Task: estimate the r²SCAN+rVV10 result for monoclinic Rb2YBiS4 in P2/c.
Answer: net magnetization 0.00 μB/atom

Task: estimate the r²SCAN+rVV10 result for orthorhombic Ra2CdBi2 in Ibam.
Answer: net magnetization 0.00 μB/atom